compound	system	theory	remark	interaction energy (0.35 Å apart) [eV]	interaction energy (0.4 Å apart) [eV]	interaction energy (0.45 Å apart) [eV]	interaction energy (0.5 Å apart) [eV]
free pair of neutral helium and bismuth atoms	lowest electronic state found, relative to the separated-atom limit	scalar-relativistic LDA	not checked against measurements	777.5	552.1	401.3	298.3